{"compound": "KNaRbSb", "space_group": "P-3m1", "method": "DFT (PBEsol)", "theoretical smallest direct gap [eV]": 0.387}
{"compound": "matlockite-type BaFI", "space_group": "P4/nmm", "method": "PBE0", "theoretical smallest direct gap [eV]": 5.609}
{"compound": "CdO6Pb3Zn2", "space_group": "Cmm2", "system": "cell parameters taken from CdSn3Zn2O6", "method": "evGW@r²SCAN", "theoretical smallest direct gap [eV]": 2.009}
{"compound": "Cd2SSe2TeZn2", "space_group": "Amm2", "method": "MS2", "theoretical smallest direct gap [eV]": 0.668}